DFT results

[HSE06] O_i near the a-Al₂O₃/bixbyite In₂O₃(001) interface, 1.9 Å into the amorphous Al2O3 from interface 2, bonded to 2 Al + 1 In at charge +2, bonded to 4 Al at charge -2, Fermi level at the VBM of bixbyite In2O3, against O2 molecules (remark: one site in one model; not checked against measurements): formation energy (charge -2) = 6.14 eV